Calculated properties

Nd-doped rocksalt AlN with 8.33% of the cation sites substituted, stress-free, one quasi-random Al44Nd4N48 cell by r2SCAN+rVV10 (remark: this method missed its lab check) -> relative energy (wurtzite phase = 0) 427.9 meV per formula unit
B1-phase AlN with Mg occupying 16.7% and Zr occupying 16.7% of cation sites, stress-free, one quasi-random Al32Mg8Zr8N48 cell by r2SCAN+rVV10 (remark: this method missed its lab check) -> relative energy (wurtzite phase = 0) 139.2 meV per formula unit
layered hexagonal (held flat) Al0.67Sc0.33N with Ga on 33.3% of the cation sites, stress-free, one quasi-random Sc16Al16Ga16N48 cell by DFT-r2SCAN (remark: not checked against measurements) -> relative energy (wurtzite phase = 0) 161.1 meV per formula unit
B1-phase GaN with Zn occupying 25% and Zr occupying 25% of cation sites, stress-free, one quasi-random Ga24Zn12Zr12N48 cell by DFT-r2SCAN (remark: the same calculation in r2SCAN+rVV10 missed its lab check) -> relative energy (wurtzite phase = 0) 422.9 meV per formula unit
zinc blende AlN with Hf on 18.8% of the cation sites and compensating vacancies on 6.25% of the cation sites, stress-free, one quasi-random Al36Hf9N48 cell by DFT-PBEsol (remark: not checked against measurements) -> relative energy (wurtzite phase = 0) 89.8 meV per formula unit
rock salt Al0.75Sc0.25N with Hf on 8.33% of the cation sites and C on 8.33% of the anion sites, stress-free, one quasi-random Al32Sc12Hf4C4N44 cell by DFT (LDA) (remark: the same calculation in r2SCAN+rVV10 missed its lab check) -> relative energy (wurtzite phase = 0) 38.9 meV per formula unit
layered hexagonal GaN constrained to remain unbuckled with Sc/(total cations) = 41.7% and the dopants filling entire cation rows along the c direction, stress-free, Ga28Sc20N48 cell by HSE06 on r2SCAN+rVV10 geometries (remark: not checked against measurements) -> relative energy (wurtzite phase = 0) 155.6 meV per formula unit
layered hexagonal (held flat) Al0.83Sc0.17N with compensating vacancies on 4.17% of the cation sites and compensating vacancies on 4.17% of the N sites, stress-free, one quasi-random Al38Sc8N46 cell by DFT (LDA) (remark: not checked against measurements) -> relative energy (wurtzite phase = 0) 41.8 meV per formula unit
zinc blende AlN with Zn on 16.7% of the cation sites and V on 8.33% of the cation sites, stress-free, one quasi-random Al36Zn8V4N48 cell by HSE06 on r2SCAN+rVV10 geometries (remark: not checked against measurements; a structure has almost no gap, so the k-mesh may be too coarse) -> relative energy (wurtzite phase = 0) 86.1 meV per formula unit
zinc-blende Al0.75Sc0.25N doped with 6.25% Mg on the cation sublattice and compensated by 2.08% vacancies on the N sublattice, stress-free, one quasi-random Al33Sc12Mg3N47 cell by HSE06 on r2SCAN+rVV10 geometries (remark: not checked against measurements) -> relative energy (wurtzite phase = 0) 129.0 meV per formula unit
zb-Ga0.75Sc0.25N:In with In on 16.7% of cation sites, stress-free, one quasi-random Ga28Sc12In8N48 cell by DFT (LDA) (remark: not checked against measurements) -> relative energy (wurtzite phase = 0) 41.2 meV per formula unit
layered hexagonal (held flat) AlN with Sc on 50% of the cation sites, with the dopants confined to every second basal plane, stress-free, Al24Sc24N48 cell by DFT-r2SCAN (remark: not checked against measurements) -> relative energy (wurtzite phase = 0) 81.6 meV per formula unit